Calculated properties

Crystal  Space group  Theory  Average distance between As and its 6 nearest neighbours [angstrom]  Average distance between P and its 6 nearest neighbours [angstrom]
GaAl5As5P  Cm  DFT-PBE  2.655  2.573